SrRh2Sn2 (I4/mmm) was studied in DFT (r2SCAN), where its ρ_calc equals 7.771 g/cm^3, its mean nearest-neighbour (NN) spacing equals 2.778 angstrom, its lattice constant a equals 4.442 angstrom, its lattice parameter c equals 11.50 angstrom and its mean distance d_avg of the 4 nearest atoms from the Rh site equals 2.600 angstrom.

Within DFT (r2SCAN), NaKSbH (P3m1) is found to have a ρ_calc of 2.623 g/cm^3, a mean nearest-neighbour (NN) spacing of 2.444 angstrom, a lattice constant a of 5.401 angstrom, a lattice parameter c of 4.633 angstrom and an average distance from the Sb site to its first coordination shell of 1.743 angstrom.